Within HSE06, Na3Tl2Br5 in C2/m is found to have a theoretical band-gap energy of 4.34 eV.

Within HSE06, In3PSb2 (010) in Cm (slab thickness = 20.1 Å) is found to have a theoretical band-gap energy of 0.81 eV.

FeNi5Pt8In2 in Fmmm was studied in r2SCAN, where its theoretical band-gap energy equals 0.00 eV.

Na3BrI2 (110) in I4/mmm (slab thickness = 9.4 Å) was studied in WC, where its theoretical band-gap energy equals 3.78 eV.

BaSnNb2O8 (100) in C2/m (slab thickness = 9.0 Å) was studied in HSE03, where its theoretical band-gap energy equals 2.60 eV.

The (11-20) surface of Mg2CdHgTe4 in P3m1 (9.2 Å film) was studied in HISS, where its theoretical band-gap energy equals 2.64 eV.

Experimentally, bulk Ti7Nb3 (phase not stated) has a band gap of 0 eV (a metal, no gap). The (110) surface of Ti7Nb3 in C2/m (13.0 Å film) was studied in PBEsol, where its theoretical band-gap energy equals 0.00 eV.

Within HSE06, NiCu2Al (100) in I-4m2 (slab thickness = 5.4 Å) is found to have a theoretical band-gap energy of 0.00 eV.

Within BEEF-vdW, Ca3Pd2Ag in P4/mmm is found to have a theoretical band-gap energy of 0.00 eV.

In2Ga2PSb3 (11-20) in P3m1 (slab thickness = 6.5 Å) was studied in EV93, where its theoretical band-gap energy equals 0.84 eV.

Within r2SCAN, Ta4Pd (001) in Fmmm (slab thickness = 11.1 Å) is found to have a theoretical band-gap energy of 0.00 eV.

Within HSE06, RbKOsO2F4 in Cm is found to have a theoretical band-gap energy of 3.22 eV.

The (10-10) surface of CoPdSn2 in P-3m1 (10.2 Å film) was studied in PBEsol, where its theoretical band-gap energy equals 0.00 eV.

Within HSE12, VSeSH in Pm is found to have a theoretical band-gap energy of 1.65 eV.

Al2Mo4W in R3m was studied in HSE06, where its theoretical band-gap energy equals 0.00 eV.

Within SCAN, Au4SiGeO6 in P1 is found to have a theoretical band-gap energy of 0.94 eV.

Within HSE06, the (110) surface of TiCoAgAl in P4mm (16.1 Å film) is found to have a theoretical band-gap energy of 0.00 eV.

Within r2SCAN+D3(BJ), a nanosheet of HfSn2S6 in P-31m (1 ML) is found to have a theoretical band-gap energy of 1.43 eV.

ordered Mg0.5Zn0.5S (001) in Pnma (slab thickness = 20.6 Å) was studied in PBEsol+D3(BJ), where its theoretical band-gap energy equals 2.07 eV.

Within HSE06+D3(BJ), HfH2S2 in C2/m is found to have a theoretical band-gap energy of 2.06 eV.

Within r2SCAN, FrZnI3 (010) in Cmc21 (slab thickness = 14.7 Å) is found to have a theoretical band-gap energy of 3.66 eV.

Within HSE06, CaMnFeGe2 (100) in I-4m2 (slab thickness = 7.7 Å) is found to have a theoretical band-gap energy of 0.00 eV.

Within HSE06, the (001) surface of YAgS2 in P-421m (8.2 Å film) is found to have a theoretical band-gap energy of 3.07 eV.

PdGeBi in C2/m was studied in HISS, where its theoretical band-gap energy equals 0.00 eV.

Within r2SCAN+rVV10, Sr2In2O5 (100) in C2/m (slab thickness = 9.6 Å) is found to have a theoretical band-gap energy of 1.80 eV.

Ca4N2ClI (11-20) in R-3m (slab thickness = 9.2 Å) was studied in HSE12s, where its theoretical band-gap energy equals 1.81 eV.

The (100) surface of Ag5Cu2 in C2/m (14.2 Å film) was studied in HSE06, where its theoretical band-gap energy equals 0.00 eV.

A sheet of VPt3S2Se6 in Pm (1 layer) was studied in HSE12s, where its theoretical band-gap energy equals 1.00 eV.

Within HISS, Zr2TaSnSe8 in Pm is found to have a theoretical band-gap energy of 0.00 eV.

Ti4BiN2S (11-20) in P-6m2 (slab thickness = 6.4 Å) was studied in r2SCAN, where its theoretical band-gap energy equals 0.00 eV.

Within r2SCAN, the (0001) surface of TaCo3 in P63/mmc (8.2 Å film) is found to have a theoretical band-gap energy of 0.00 eV.

Within HSE06, V5W4Cr (110) in P4/mmm (slab thickness = 4.3 Å) is found to have a theoretical band-gap energy of 0.00 eV.